Calculated properties

Compound & Space group & System & Method & Result \\
\hline
ordered TiTa$_{0.5}$Nb$_{0.5}$Co$_{6}$ & I4/mmm & - & SevenNet-0 (machine-learned potential) & formation energy -0.25 eV/atom \\
(001)-oriented ordered RuGe$_{0.5}$Si$_{0.5}$ surface & P2$_{1}$ & t$_{film}$ = 14.5 Å & DFT (PBE) & work function 4.53 eV \\